| crystal | space group | method | remark | Sn3PtS7Te–V3PtS7Te mixing energy (R3m endmembers as reference) [meV per atom] |
|---|---|---|---|---|
| VSn2PtS7Te | Cm | LAK | doubtful: it includes the strain energy of another functional's geometry | 31.54 |